At the r²SCAN+rVV10 level, the reaction W-O + H2 → W-H + H-O of one molecule with one W-O bond in non-crystalline WO3 (at one 1.83 Å bond picked as typical, with the attacked W bonded to 6 O, and the leaving O to 2 W at an angle of 112° to the bond, with the molecule beside it, before it reacts) (remark: a learned potential made the glass; its cells are open ones, with large voids) shows a partial charge of the attacked tungsten from Bader analysis of 2.98 e, a Bader charge of the leaving oxygen of -1.06 e, a partial charge (Bader) on the attacking H of the molecule of 0.01 e and an AIM charge on the hydrogen atom being transferred of -0.01 e.